DFT results

Within LDA+U, Fr2Mn2BrCl5 (Amm2) (remark: not the ground state) is found to have a calculated band gap of 3.26 eV. Cu2HgSnTe2Se2 (Fmm2) was studied in optPBE-vdW, where its density of states within about 0.4 eV of the Fermi level equals 0.236 states/eV per atom and its energy of mixing from Cu2HgSnTe4 and Cu2HgSnSe4 in the I-42m structure equals 12.88 meV/atom. IrRe3 (Pm-3m) was studied in MS2, where its formation energy equals -0.10 eV/atom. Within HSE06, Ba3SrHf2Se8 (C2) is found to have a calculated band gap of 3.38 eV. dilithium oxide (Fm-3m) (+4.5% uniaxial strain along [111], other dimensions held) was studied in r²SCAN, where its hole mass (harmonic mean over directions) equals 1.444 m_e. Within HSE06, Na2LiFe3O6 (C2/m) is found to have a largest spin moment on one atom of 4.166 μB. SrRhNiGa2 (I-4m2) was studied in TM, where its density of states within about 0.2 eV of the Fermi level equals 0.408 states/eV per atom. Within PBEsol, VPd2Zn (P4/mmm) is found to have a formation energy of -0.39 eV/atom. Sr3Ca5N4Se (Cm) was studied in PBEsol, where its shear modulus (Hill average) equals 16.35 GPa, its Young's modulus (Hill average) equals 43.95 GPa, its highest zone-centre vibration of the computed cell equals 460.2 cm⁻¹, its Poisson's ratio (Hill average) equals 0.344, its longitudinal speed of sound in a polycrystal equals 4.623 km/s and its transverse speed of sound in a polycrystal equals 2.252 km/s. Mo2IrRh (P4/mmm) (+2.4% biaxial strain in the (001) plane, other dimensions held) was studied in MACE-MPA-0 (machine-learned potential) (remark: without LO-TO splitting), where its highest zone-center phonon frequency equals 127 cm-1. Sc3CuGaAl2Ge2 (Amm2) was studied in PET-OMat-S (machine-learned potential), where its bulk modulus equals 89 GPa. CaBe5As4 (P-3m1) was studied in PBEsol (remark: doubtful: the cell is unstable against strain in DFT), where its elastic constant C11 equals 155.7 GPa, its elastic constant C12 equals 61.30 GPa, its elastic constant C13 equals 31.43 GPa, its elastic constant C33 equals 186.2 GPa and its elastic constant C44 equals -12.94 GPa. Y2Ni2GeSi (P-6m2) was studied in PET-OMat-S (machine-learned potential), where its bulk modulus equals 85 GPa. Within PBEsol, BaPt2As (I-42d) (-1% uniaxial strain along [110]) (remark: doubtful) is found to have a density of states within about 0.2 eV of the Fermi level of 0.324 states/eV per atom. Within rVV10, carbon (R-3m) (+1.2% shear strain between [1-100] and [0001]) (remark: doubtful: the k-mesh, or the interpolation on it, may be too coarse; without LO-TO splitting) is found to have a highest zone-center phonon frequency of 1564 cm-1. When unstrained C (diamond, Fd-3m) is measured, the highest zone-centre phonon is 1332 cm⁻¹ (single crystal, T2g, Raman). Within mBEEF, aluminium (P-62m) (remark: doubtful: the k-mesh, or the interpolation on it, may be too coarse) is found to have a density of states within about 0.2 eV of the Fermi level of 0.397 states/eV per atom.